First-principles data

formula, system, method, remark, result
an O vacancy with added S near the interface of amorphous HfO2 on amorphous In3GaZn2O8, 0.1 Å into the amorphous HfO2 from interface 1, DFT-HSE06, one site in one model; shallow levels aren't counted; the defect moves or rebonds away from this site; includes a wider rearrangement of the stack; a more oxidized form may be more stable; its depth differs with its charge, stable charge state at the VBM of amorphous In₃GaZn₂O₈ 6 e
a-HfO₂ on a-InGaZn₄O₇, O atom (bonded to 3 Zn at 1.97 to 2.00 Å and 1 In at 2.27 Å; 4.6 Å from the defect's centre; 3.3 Å into the amorphous InGaZn4O7 from the interface) at an O vacancy with added N (charge +1; 0.2 Å into the amorphous HfO2 from the interface) in a stack, HSE06 ΔSCF, atoms' shifts narrowly missed their lab check; one small model of the interface, ΔEB(O 1s) relative to the same atom in the defect-free system 0.10 eV